First-principles data

HfC (hafnium carbide) (Fm-3m), Fe diffusing by the vacancy mechanism, on Hf's site, paired with a vacancy of Hf
functional: RPBE on r2SCAN geometries
remark: not checked against measurements; a lower path may be missing; activation energies built on it missed their lab check
migration barrier (in all three dimensions): 3.99 eV
top of the highest hop in which the guest moves (above the lowest guest-vacancy pair): 3.99 eV

gaseous Rh(iPr-amd)(C2H4), name: (N,N'-diisopropylacetamidinato)(ethylene)rhodium
functional: binary-encounter-Bethe (BEB) theory on G0W0 levels//ωB97X-D3(BJ)
remark: not checked against measurements
total electron-impact ionization cross section at 8 eV: 0.524 Å²
total electron-impact ionization cross section at 10 eV: 2.13 Å²
total electron-impact ionization cross section at 12 eV: 4.12 Å²
total electron-impact ionization cross section at 15 eV: 8.70 Å²
total electron-impact ionization cross section at 20 eV: 17.8 Å²
total electron-impact ionization cross section at 30 eV: 30.6 Å²

wurtzite GaN (P63mc), Al on Ga's site next to interstitial N, charge +3, C3v symmetry, local vibrational mode: the 5th highest of 6, in a phonon gap
functional: DFT (r2SCAN)
share of the mode's kinetic energy (on an N 2.18 Å from the defect's Al): 0.55
share of the mode's kinetic energy (on the defect's Al): 0.14
share of the mode's kinetic energy (on an N 1.12 Å from the defect's N): 0.07
share of the mode's kinetic energy (on the defect's N): 0.06
share of the mode's kinetic energy (on a Ga 2.68 Å from the defect's Al, the highest in share of 3 such): 0.02
share of the mode's kinetic energy (on a Ga 2.68 Å from the defect's Al, the 2nd highest in share of 3 such): 0.02

HfSiO4 (I41/amd), B on Si's site next to P on Si's site, charge -1, spin 1/2, about C1 symmetry, nucleus: O with 1 P at 1.68 Å and 2 Hf at 2.11 to 2.18 Å, 1.68 Å from the atom with the most spin
functional: r2SCAN on HSE06 geometries
remark: this charge is never the stable one
quadrupole coupling eQVzz/h of ¹⁷O: -3.99 MHz
net spin on the atom (in its Voronoi cell): 0.167 electrons

amorphous ZnSnO3, reaction Sn-O + HF → Sn-F + H-O of one molecule with one Sn-O bond, at one 1.96 Å bond picked as typical, with the attacked Sn bonded to 5 O, and the leaving O to 1 Sn and 2 Zn at angles of 110° and 112° to the bond
functional: rev-vdW-DF2 on r2SCAN+rVV10 geometries
remark: the same calculation in r2SCAN+rVV10 missed its lab check on reaction energies; a learned potential made the glass; other bonds change too; the search is unsure in glasses with a metal; the molecule falls apart with no barrier; the attacked bond doesn't fully break; includes a lasting rearrangement of the glass
reaction energy (from the free gas and the empty glass, negative if favourable): -0.45 eV

reaction Ru(tmm)(CO)3* → Ru(CH2C(CH)CH2)(CO)3* + H* on Al-terminated RuAl(100) precovered with 3.1 CH3CH(CH2)CH3 per nm², 1.61 nm² cell, tmm: trimethylenemethane
functional: RPBE//rev-vdW-DF2
remark: the reactant is unbound in this method, so this means little
activation barrier from the adsorbed reactant: 1.59 eV

CuAl2 (copper dialuminide) (I4/mcm), free-standing 0.8 nm thick (100) film, 8 atomic layers, both faces Al-terminated and cut 1.09 Å above the next Al layer, with 3.5 H atoms/nm² adsorbed in an ordered layer on the top face, 300 K, current along [010]
functional: RPBE on rescaled r2SCAN geometries
remark: not checked against measurements
ballistic conductance per width: 7.45 G₀/nm
ballistic conductance per cross-sectional area: 0.708 ×10¹⁵ S/m²
ratio to the bulk's ballistic conductance per area: 0.750
ratio to the bulk's conductivity (at the same constant relaxation time): 0.570
ratio to the clean film's ballistic conductance (along the same crystal direction): 0.962

adsorbate-free InP(111)A in its (2×2) phase, reaction Ga(C2H5)3(g) → Ga(C2H5)2* + C2H5* (dissociative adsorption; Ga(C2H5)2 goes to the P atom and C2H5 to the In atom) at two bonded surface atoms (bare In and bare P), 1.80 nm² cell
functional: r2SCAN+rVV10
Bader charge of the reacting In atom at the transition state: 0.96 e
Bader charge of the reacting P atom at the transition state: -0.96 e
Bader charge of the reacting Ga atom at the transition state: 1.21 e
Bader charge of the reacting C atom at the transition state: -0.41 e

reaction Al(CH3)2Cl* → Al(CH3)Cl* + CH3* on Al-terminated γ-TiAl(110) precovered with 6.6 I per nm², 1.37 nm² cell
functional: optB88-vdW//rev-vdW-DF2
remark: the same calculation in rev-vdW-DF2 missed its lab check on clean surfaces' barriers; the saddle has no imaginary mode on a rigid slab; the surface itself rearranges; the layer rearranges into a higher form than its reference, and a lower one may exist; may include a further rebuilding of the surface
energy of the transition state relative to the gas-phase reactant: 1.43 eV

AlN(0001) with 0.75 F per top-layer Al atom, surface Al atom (bonded to 3 N, and to C of the adsorbate; 1.6 Å below the adsorbate-free surface's top heavy atom) beside reacted InMe3 (split into C2H6In (on Al and F) and CH3 (on Al)), coverage 1.00 per nm²
functional: r2SCAN+rVV10
remark: the slab has an unscreened polarization field; other products may be lower
shortest bond length Al-N: 1.93 Å
longest bond length Al-N: 1.94 Å
bond length Al-C (to the adsorbate): 1.96 Å

amorphous SiO2 terminated with free OH groups at 1.4 per nm², etch step (*O)SiF3 + HF(g) → *OH + SiF4(g) (HF breaking the last Si-O back bond, with a neighbouring group of the surface as the proton's relay; once the site has reacted with 2 HF), at the Si that starts bonded to F at 1.56, F at 1.57, F at 1.58 and O at 1.59 Å, whose 1.59 Å bond breaks, 1.45 nm² cell
functional: HSE06-D3(BJ)//r2SCAN+rVV10 with a ωB97M-V cluster correction
remark: r2SCAN+rVV10 missed its lab check on barriers; a higher saddle may lie on the way; one patch of a glass that a learned potential made; one site of one small amorphous model; the saddle covers only a later part of the step; the surface is metastable, as it has a lower form
activation barrier (from the adsorbed state): 1.85 eV
transition-state energy (relative to the separated reactants): 1.45 eV

tetragonal STO, Ti vacancy defect neighboring a F substitutional on O (Vac_Ti–F_O), charge -3, on the O site with 2 Ti at 1.96 Å and 4 Sr at 2.67 to 2.85 Å, atom: O with 1 Ti at 1.78 Å and 4 Sr at 2.51 to 2.78 Å, 2.1 Å from the defect
functional: DFT (r2SCAN)
Bader charge of O (ground state): -1.22 e
change in the Bader charge of O (from the perfect crystal): 0.09 e

bond scission in adsorbed SiFI3 yielding SiFI2* + I* on the Ni/Si termination of NiSi(010) (Miller indices for b < a < c)
functional: harmonic transition-state theory on rev-vdW-DF2
remark: this method missed its lab check on barriers; it probably has a faster way to split; no saddle, as the path falls straight to the products; a reactant or product has no intact minimum
log10 of the backward rate constant in s⁻¹ (300 °C, per site at unit coverages): 3.3

a single Mn adatom on Au(111) under 3% of biaxial compression
functional: DFT-PBEsol
remark: not checked against measurements; the adatom is metastable, as it's lower once it enters or rearranges the surface
hopping diffusion barrier in the easiest direction: 0.064 eV

HF2⁻-mediated Si–N bond breaking in the Si(NH2)2(OH)-NHSiH3 cluster model of silicon nitride in water, no further explicit waters, etchant at 1 mol/L, associative path
functional: LC-ωPBE-D3(BJ)/SMD//B3LYP-D4
remark: this method missed its lab check; in ωB97M-V/SMD it lies below a neighboring minimum, so is no barrier from that side; with so few waters the separated reactants lie too high, so the etchant seems too reactive
Gibbs energy of the third transition state relative to the separated reactants (Si-N breaks, 25 °C): 24.4 kJ/mol

zircon (ZrSiO4), P substitutional on Si neighboring a La substitutional on Zr (P_Si–La_Zr), charge -2, atom: Si with 4 O at 1.67 to 1.71 Å and 1 P at 2.30 Å, 2.3 Å from the defect
functional: HSE06 ΔSCF on r2SCAN geometries
remark: such values missed their lab check; the frozen core may make Si's shifts 10 to 20% too large
core-level Si 2p binding-energy shift (relative to the perfect crystal): -0.71 eV

amorphous In-Ga oxide (In:Ga = 1:5), O atom (bonded to 1 In and 2 Ga; 2.83 Å from the defect) at interstitial H (charge -1; as H on metal; nearest metals Ga at 1.5 Å, Ga at 2.7 Å, Ga at 2.9 Å, In at 3.2 Å and Ga at 3.3 Å)
functional: LAK on r2SCAN geometries
remark: such values missed their lab check; a learned potential made the glass; usually not the lowest form at this charge; includes a lasting rearrangement of the glass
quadrupole coupling C_Q of ¹⁷O: 5.58 MHz

α-AlF3(01-12) at its sixfold site, reaction Al* + 3 F* + CH3SH(g) → Al vacancy + AlF2(SCH3)(g) + HF(g) at a top Al atom (originally bonded to 6 F), 1.92 nm² cell
functional: r2SCAN+rVV10
remark: this method missed its lab check on which materials etch
overall reaction energy per atom removed: 6.48 eV

layered hexagonal (held flat) AlN with Hf on 6.25% of the cation sites and compensating vacancies on 2.08% of the cation sites, clamped to the wurtzite phase's (0001) plane at -1% biaxial strain, one quasi-random Al44Hf3N48 cell
functional: r2SCAN+rVV10
remark: not checked against measurements
lattice constant a: 3.107 Å
lattice constant c: 4.551 Å

adsorbate-free Mo (110) facet, S atom (bonded to C, and to 2 Mo of the surface) of intact adsorbed COS, coverage 0.89 per nm²
functional: r2SCAN ΔSCF on r2SCAN+rVV10 geometries
remark: not checked against measurements; partly dissociated, with a bond stretched by over 18%; at best metastable, as a reacted form is lower
core-level S 2p3/2 binding-energy shift (relative to S bonded to C in gaseous COS, after adding the adsorbate-free surface's work function): -4.15 eV
initial-state part of the S 2p3/2 shift (relative to S bonded to C in gaseous COS, after adding the adsorbate-free surface's work function): -0.05 eV
final-state (screening) part of the S 2p3/2 shift (relative to S bonded to C in gaseous COS, after adding the adsorbate-free surface's work function): -4.10 eV

c-silicon, substitutional In impurity neighboring a substitutional In impurity (In_Si–In_Si), net spin 0 μB at charge 0 and 1 μB at charge -1
functional: DD-r2SCAN
remark: from an extrapolated curve; such barriers missed their lab check, and real ones can be far lower
classical capture barrier from the configuration-coordinate curves (electron capture at charge 0): 0.06 eV

alpha-aluminum oxide, Os substitutional on Al (Os_Al), charge +2, spin 3/2, about C3 symmetry, nucleus: O with 3 Al at 1.92 to 2.11 Å and 1 Os at 1.96 Å, 1.96 Å from the atom with the most spin, mean of 3 alike
functional: hybrid DFT (HSE06)
principal ¹⁷O hyperfine value (smallest in size): -2.55 MHz
principal ¹⁷O hyperfine value (middle in size): 3.63 MHz
principal ¹⁷O hyperfine value (largest in size): -7.39 MHz
core-polarization part of the isotropic ¹⁷O hyperfine coupling: 3.12 MHz

amorphous Zr2Al2O7 network, reaction Zr-O + H2 → Zr-H + H-O of one molecule with one Zr-O bond, at one 2.16 Å bond picked as typical, with the attacked Zr bonded to 6 O, and the leaving O to 1 Al and 2 Zr at angles of 117° and 125° to the bond
functional: r2SCAN+rVV10
remark: this method missed its lab check on reaction energies; a learned potential made the glass; other bonds change too; the search is unsure in glasses with a metal; the attacked bond doesn't fully break
reaction energy (from the free gas and the empty glass, negative if favourable): 1.64 eV

hydroxylated (-111) surface of monoclinic HfO2 (2.3 terminal OH/nm², 2.3 bridging OH/nm², 2.3 H2O/nm²), Hf atom (in C6H19HfN3; bonded to 3 N, and to 3 O of the surface) of reacted Hf(NMe2)4 (split into C6H19HfN3 (with H from the slab, on Hf and O) and C2H7N (with H from the slab, with no bond to the surface)), coverage 0.76 per nm²
functional: r2SCAN ΔSCF on r2SCAN+rVV10 geometries
remark: its lab check passed, but had no case like this; other products may be lower; less sure for a transition metal in a compound
core-level Hf 4f7/2 binding-energy shift (relative to the substrate's own line): -0.05 eV
initial-state part of the Hf 4f7/2 shift (relative to the substrate's own line): -0.05 eV
final-state (screening) part of the Hf 4f7/2 shift (relative to the substrate's own line): 0.00 eV

a Si vacancy near the interface of Al2O3 on 4H-SiC(0001), 4.0 Å into the 4H-SiC from interface 2, the C face, (000-1), of 4H-SiC against Al2O3, at a site bonded to 4 C
functional: hybrid DFT (HSE06)
remark: one site in one model; the defect moves or rebonds away from this site
net spin moment (charge state +2): 0.00 μB
shortest distance across the vacancy, C-C (charge state +2): 1.52 Å

zinc-blende gallium phosphide (F-43m), Ga vacancy defect neighboring a Te substitutional on P (Vac_Ga–Te_P), charge +1, spin 3/2, about C3v symmetry, nucleus: P with 4 Ga at 2.36 to 2.37 Å, 3.79 Å from the atom with the most spin, mean of 3 alike
functional: hybrid DFT (HSE06)
remark: the ground state is unsure
net spin on the atom (in its Voronoi cell): 0.048 electrons
net s spin on the atom (in its PAW sphere): 0.003 electrons
net p spin on the atom (in its PAW sphere): 0.028 electrons

reaction Rh(EtCp)(chd)* + O* → Rh(chd)* + cyclo[C(CH2CH3)(O)CHCHCHCH]* on Rh(211) precovered with 7.9 O per nm², 1.78 nm² cell, chd: 1,3-cyclohexadiene
functional: RPBE//rev-vdW-DF2
remark: the layer rearranges into a higher form than its reference, and a lower one may exist; an adsorbate's ring lies on the surface, and has nearly left its metal; the surface itself rearranges; DFT didn't follow the whole path
activation barrier from the separately adsorbed reactants: 1.62 eV

amorphous ternary oxide containing indium and gallium in a mole ratio of 1 to 2, O atom (bonded to 1 In and 2 Ga; 3.56 Å from the defect) at an O vacancy (charge 0; the missing O was bonded to 1 In and 2 Ga; nearest metals Ga at 1.2 Å, In at 2.2 Å, Ga at 2.6 Å, Ga at 2.8 Å and Ga at 3.5 Å)
functional: HSE06 on r2SCAN geometries
remark: such values missed their lab check; a learned potential made the glass; the sign means little, as η is near 1
quadrupole coupling C_Q of ¹⁷O: 2.25 MHz

amorphous ternary oxide containing gallium and zinc in a mole ratio of 1 to 5, Zn atom (bonded to 3 O and 1 H; to 4 O without the defect; 2.15 Å from the defect) at an O vacancy holding one H (charge -1; as H on metal; the missing O was bonded to 1 Ga and 3 Zn; nearest metals Zn at 1.6 Å, Zn at 2.2 Å, Zn at 2.2 Å, Ga at 2.3 Å and Zn at 3.3 Å)
functional: DFT (r2SCAN)
remark: such values missed their lab check; a learned potential made the glass; it may ionize in a larger cell; metals trap two of the electrons, and in HSE06 such forms are almost never as stable as charge +1
quadrupole coupling C_Q of ⁶⁷Zn: 44.9 MHz
field-gradient asymmetry η: 0.38

bare C54-TiSi2(001), surface Ti atom (bonded to 8 Si, and to Se of the adsorbate; level with the adsorbate-free surface's top heavy atom) beside intact adsorbed H2Se, coverage 0.64 per nm²
functional: r2SCAN ΔSCF on r2SCAN+rVV10 geometries
remark: its lab check passed, but had no case like this; the thin slab distorts; the surface is metastable, as it has a lower form; its calibration, in a metal, may not carry over; at best metastable, as a reacted form is lower
core-level Ti 2p3/2 binding energy (from the Fermi level, calibrated to one measured line): 453.83 eV

monoclinic HfO2(001) between Ti3AlC(001) electrodes, C atom (bonded to 6 Ti at 2.02 to 2.10 Å; 2.9 Å from the defect's centre; 2.0 Å into the electrode from the electrode's other outer plane) at interstitial H (4.1 Å into the electrode from the electrode's outer plane) in a stack
functional: LAK ΔSCF on r2SCAN geometries
remark: atoms' shifts narrowly missed their lab check; one small model of the interface; the stack's own moments are left out
core-level C 1s binding-energy shift (relative to the same atom without the defect): 0.02 eV

ordered Hf0.5Zr0.5O2 (Pc), La substitutional on Zr (La_Zr), net spin 3 μB at charge +2 and 2 μB at charge +1
functional: DD-r2SCAN
remark: the same atoms are lower as another defect; the spin is unsure; the host also self-traps holes; such values missed their lab check
vertical photoionization energy (hole release from charge +2): 2.27 eV